First-principles data

We ran r²SCAN on ordered ZnSe₀.₅Te₀.₅ (I-42d, No. 122) and found that its mean electron effective mass is 0.12 electron masses.